[r2SCAN+U] Ni1 O8 P2 Sn1 [No. 11]: distance to the next valence band of its spin = 0.05 eV
[r2SCAN] In2GaSn2 [C2/m]: reflectance (450 nm) = 89 %, reflectance (550 nm) = 88 %, reflectance (633 nm) = 89 %, reflectance (650 nm) = 89 %
[r2SCAN+SOC] F6 Rb4 Sr1 [No. 167]: valence spin splitting = 0.00 meV, valence spin splitting coefficient α = 0.00 eV Å, conduction spin splitting = 0.00 meV, conduction spin splitting coefficient α = 0.00 eV Å
[r2SCAN] La1 Sr1 Zn2 [No. 123]: absorption of a small sphere in water (400 to 700 nm) = 26 μm²/μm³, absorption of a small sphere in water (700 to 1350 nm) = 6.1 μm²/μm³
[r2SCAN] Mg2NiGa2 [C2/m]: width of hyperbolic range = 0.00 eV, mean interband ε2 from 800 to 2500 nm = 34
[r2SCAN] C1 Nb1 Ti1 [No. 166]: permittivity at 633 nm (ε1) = 2.0, permittivity at 633 nm (ε2) = 18
[r2SCAN] Ni1 Sn8 Sr2 [No. 123]: quadrupole coupling size (Ni) = 2.12 MHz, highest NQR line (Ni) = 1.06 MHz
[r2SCAN] HfZr2PdCu2Al3 [Amm2]: nearest neighbours (Cu–Al) = 2.50 Å, nearest neighbours (Pd–Al) = 2.59 Å, nearest neighbours (Hf–Pd) = 2.75 Å, nearest neighbours (Zr–Pd) = 2.79 Å
[r2SCAN shifted to the HSE06 gap] C2 Na2 O6 Zn1 [No. 148]: onset of direct absorption at 1 per μm = 6.44 eV, theoretical onset above band gap = 0.69 eV, onset of direct absorption at 10 per μm = 7.13 eV, direct absorption at 589 nm = 0.00 per μm, efficiency of an ideal solar cell 0.5 μm thick by direct absorption = 0.0 %
[r2SCAN+rVV10] BaPtBi3 [Pmn21]: states at Fermi level with spin-orbit coupling = 0.50 per eV per atom
[r2SCAN] Al2 Ga1 Ge2 Pd1 Sc3 [No. 38]: shear modulus = 63.9 GPa, Young's modulus = 160 GPa, Poisson ratio = 0.25, density = 5.40 g/cm³, hydrostatic bulk modulus = 107 GPa, universal anisotropy index = 0.39
[r2SCAN] Cu1 In2 S3 Se1 [No. 1]: resistivity times mean free path along worst axis = 57.4 ×10⁻¹⁶ Ω m², spin polarisation of current = -69 %
[r2SCAN] As2 Ba1 Pd1 Ti1 [No. 119]: energy above hull = 0.0 meV/atom, cohesive energy = 4.44 eV/atom, density = 6.36 g/cm³
[r2SCAN+rVV10] Bi3 La4 Ni4 Sb5 [No. 115]: unscreened plasma energy of free electrons = 3.66 eV, least unscreened plasma energy over polarisations = 1.89 eV, lowest plasmon = 14.40 eV, sunlight absorbed by an opaque piece = 43 %, daylight through a 10 nm film = 34 %, width of hyperbolic range = 0.00 eV
[r2SCAN] F7 K3 Si1 [No. 127]: electrons per atom (filled shells, K 3p) = 6.0, band centre from the valence band top (filled shells, K 3p) = -10.27 eV, electrons per atom (filled shells, Si 3p) = 0.6, band centre from the valence band top (filled shells, Si 3p) = -5.18 eV, electrons per atom (filled shells, F 2p) = 5.7, band centre from the valence band top (filled shells, F 2p) = -2.69 eV
[r2SCAN+rVV10] C20H8CoN6S8 [P-1]: gap slope with pressure = 69.2 meV/GPa, theoretical gap slope with log volume = -0.80 eV, theoretical least direct gap slope with log volume = -0.76 eV, hydrostatic bulk modulus = 11.6 GPa
[r2SCAN] Ag4 Zn3 [No. 191]: plasma frequency = 7.90 eV, rms Fermi velocity = 10.7 ×10⁵ m/s, resistivity times mean free path = 8.83 ×10⁻¹⁶ Ω m², lowest plasma frequency = 7.42 eV, highest plasma frequency = 8.14 eV, resistivity times mean free path along best axis = 8.34 ×10⁻¹⁶ Ω m²
[r2SCAN] ε-Au3In: bulk modulus = 125 GPa
[r2SCAN] hafnium indium carbide [No. 166]: formation energy = -0.79 eV per atom
[r2SCAN] Mg5In2 [Ibam]: mean Bader charge (Mg) = 1.36 e, mean Bader charge (In) = -3.39 e
[r2SCAN] In1 Rb1 S4 Sc2 [No. 187]: formation energy = -1.75 eV per atom
[r2SCAN] Y3ZnS2 [Immm]: mean Bader basin volume (Y) = 16.1 Å³, mean Bader basin volume (Zn) = 31.1 Å³, mean Bader basin volume (S) = 27.4 Å³
[r2SCAN+U+rVV10] Br9 Na1 Rb3 V2 [No. 12]: formation energy = -1.54 eV per atom
[r2SCAN] Zr8FeGa2 [C2/m]: states at the Fermi level = 0.79 per eV per atom